{"formula": "MgZnO2", "sg": "R-3m", "xc": "PBEsol", "remark": "doubtful: it includes the strain energy of another functional's geometry", "E − E(Pmn21) [meV atom⁻¹]": -0.080}